Simulation summary

Task: estimate the HSE06 on r2SCAN geometries result for an In atom (neighbours O at 2.08, 2.12, 2.25 and 2.32 Å; nearest metal Ga at 2.95 Å; 1.89 Å from the defect) with the most spin in its sphere at an O vacancy (charge +1; the missing O was bonded to 1 In and 2 Zn; nearest metals In at 1.9 Å, Zn at 2.4 Å, Zn at 2.7 Å, Ga at 3.2 Å and Ga at 3.4 Å) in InGaZnO$_{4}$ (amorphous, low density, 4.75 g/cm³) (remark: not checked against measurements; a learned potential made the glass; this method's Ga and In couplings were 30 to 70% too small in two measured radicals; the isotropic part lacks core polarization; this form is never the stable one in HSE06).
Answer: A$_{iso}$(¹¹⁵In) 4963 MHz, A$_{min}$(¹¹⁵In) (hyperfine principal value of smallest magnitude) 4871 MHz, ¹¹⁵In HFCC (intermediate-magnitude principal component) 4879 MHz and principal hyperfine parameter A$_{ii}$ of ¹¹⁵In (largest in magnitude) 5139 MHz

Task: estimate the HSE06 on r2SCAN geometries result for an In atom (neighbours O at 2.15, 2.16, 2.18, 2.19 and 2.24 Å; nearest metal Zn at 3.00 Å; 3.81 Å from the defect) at an O vacancy (charge +1; the missing O was bonded to 3 In and 1 Zn; nearest metals In at 1.8 Å, In at 2.2 Å, Zn at 2.2 Å, In at 2.8 Å and In at 3.6 Å) in a-InZnO (In:Zn = 2:1) (remark: not checked against measurements; a learned potential made the glass; it may ionize in a larger cell; this method's Ga and In couplings were 30 to 70% too small in two measured radicals; the isotropic part lacks core polarization; this form is never the stable one in HSE06).
Answer: A$_{iso}$(¹¹⁵In) 74.3 MHz, A$_{min}$(¹¹⁵In) (hyperfine principal value of smallest magnitude) 73.0 MHz, ¹¹⁵In HFCC (intermediate-magnitude principal component) 73.5 MHz and principal hyperfine parameter A$_{ii}$ of ¹¹⁵In (largest in magnitude) 76.5 MHz

Q: What does HSE06 on r2SCAN geometries give for an In atom (neighbours O at 2.05, 2.14, 2.15, 2.15 and 2.31 Å; nearest metal In at 3.20 Å; 2.2 Å from the defect) at an O vacancy (charge +1; the missing O was bonded to 3 In; nearest metals In at 2.0 Å, In at 2.0 Å, In at 2.2 Å, Ga at 3.5 Å and Zn at 3.7 Å) in amorphous In-Ga-Zn oxide (In:Ga:Zn = 3:1:2) (remark: not checked against measurements; a learned potential made the glass; this method's Ga and In couplings were 30 to 70% too small in two measured radicals; the isotropic part lacks core polarization; this form is never the stable one in HSE06)?
A: The A$_{iso}$(¹¹⁵In) is 402 MHz, the A$_{min}$(¹¹⁵In) (hyperfine principal value of smallest magnitude) is 385 MHz, the ¹¹⁵In HFCC (intermediate-magnitude principal component) is 387 MHz and the principal hyperfine parameter A$_{ii}$ of ¹¹⁵In (largest in magnitude) is 435 MHz.

Q: What does r2SCAN meta-GGA give for an In atom (neighbours O at 2.18, 2.21, 2.24 and 2.36 Å; H at 2.04 Å; nearest metal Zn at 2.98 Å; 2.04 Å from the defect) with the most spin in its sphere at an O vacancy holding one H (charge 0; as H on metal; the missing O was bonded to 1 In and 2 Zn; nearest metals Zn at 1.8 Å, Zn at 2.0 Å, In at 2.1 Å, In at 3.2 Å and Zn at 3.3 Å) in a-InZnO (In:Zn = 1:2) (remark: not checked against measurements; a learned potential made the glass; it may ionize in a larger cell; this method's Ga and In couplings were 30 to 70% too small in two measured radicals; the isotropic part lacks core polarization; this form is never the stable one in HSE06)?
A: The A$_{iso}$(¹¹⁵In) is 2305 MHz, the A$_{min}$(¹¹⁵In) (hyperfine principal value of smallest magnitude) is 2259 MHz, the ¹¹⁵In HFCC (intermediate-magnitude principal component) is 2265 MHz and the principal hyperfine parameter A$_{ii}$ of ¹¹⁵In (largest in magnitude) is 2392 MHz.